## C$_{12}$H$_{12}$N$_{2}$O$_{5}$S (space group P$\bar{1}$, No. 2)
r²SCAN+rVV10 shifted to the HSE06 gap results
RI at 589 nm (vibration direction 50° from b): 1.56
589 nm refractive index along an indicatrix axis inclined at 36° to a: 2.02
589 nm refractive index for polarization 43° off the c-axis: 2.57

## Ba$_{2}$AtBr$_{3}$ (space group P$\bar{4}$m2, No. 115)
r²SCAN shifted to the HSE06 gap + spin-orbit coupling results
refractive index for 589 nm light polarised normal to the c axis: 1.92
n$_{c}$(589 nm): 1.93

## C4H6AgN3 (space group Pna21)
r²SCAN+rVV10 shifted to the HSE06 gap results
refractive index along the a axis at 589 nm: 1.85
index of refraction along b at a wavelength of 589 nm: 1.77
n$_{c}$(589 nm): 1.79

## PbNiCr$_{2}$O$_{8}$ (space group P$\bar{3}$m1, No. 164)
r²SCAN+U shifted to the HSE06 gap results
refractive index for 589 nm light polarised normal to the c axis: 2.37
n$_{c}$(589 nm): 2.26